Simulation summary

* enargite-type Cu3SbS4, Si replacing Cu (Si(Cu)) (site 1 of 2), 1 in 12: SevenNet-l3i5 (machine-learned potential) substitution energy -0.79 eV
* L12 FePt3, Mg replacing Fe (Mg(Fe)), 1 in 8: TM (remark: not the ground state; doubtful: it includes the strain energy of another functional's geometry) substitution energy -1.56 eV
* CsCl-type RuSi, Ti replacing Si (Ti(Si)), 1 in 16: SevenNet-l3i5 (machine-learned potential) substitution energy -1.05 eV
* BaZnGa [P63/mmc], Ca substituting for Ba, 1 in 8: DFT-LDA (remark: doubtful: it includes the strain energy of another functional's geometry) substitution energy 0.00 eV
* PtPdTe3S, Ni replacing Pt (Ni(Pt)) in a sheet, 1 in 4: DFT-LDA substitution energy 0.41 eV
* Ta3B2 [P4/mbm], Zn replacing Ta (Zn(Ta)) (6-fold site), 1 in 18: DFT (PBEsol) substitution energy 3.66 eV
* LaNiO6At [P312], Ba replacing La (Ba(La)), 1 in 6: DFT (PBEsol) substitution energy 2.58 eV
* 2H delafossite CuAlO2, Ag replacing Cu (Ag(Cu)), 1 in 8: BEEF-vdW (remark: doubtful: it includes the strain energy of another functional's geometry) substitution energy 0.64 eV
* TiTa2V3C3 [P3m1], W replacing vanadium (W(V)) (site 1 of 3), 1 in 12: HSE06 hybrid DFT substitution energy 0.36 eV
* Cs2TaSI5 [I4mm], P replacing S (P(S)), 1 in 4: HSE06 hybrid DFT (remark: doubtful: it includes the strain energy of another functional's geometry) substitution energy 2.87 eV
* orthorhombic Sb2S3, W replacing Sb (W(Sb)) (5-fold site), 1 in 16: mBEEF (remark: doubtful: it includes the strain energy of another functional's geometry) substitution energy 1.41 eV
* Ti4TaN4 [I4/m], W replacing Ti (W(Ti)), 1 in 16: DFT (PBEsol) substitution energy 2.66 eV
* IrPTe [Pca2_1], S replacing P (S(P)), 1 in 8: MS1 (remark: doubtful: it includes the strain energy of another functional's geometry) substitution energy 1.23 eV
* CaNiCN [P4/nmm], B replacing N (B(N)), 1 in 8: DFT-LDA (remark: doubtful: it includes the strain energy of another functional's geometry) substitution energy 4.28 eV
* ScAg2ZnF7 [Imm2], In replacing Zn (In(Zn)), 1 in 4: HSE06 hybrid DFT (remark: doubtful: it includes the strain energy of another functional's geometry) substitution energy 1.41 eV
* LiNbO3-type ZnSnO3 [R3c], Ta substituting for Zn, 1 in 8: DFT (PBEsol) substitution energy -0.81 eV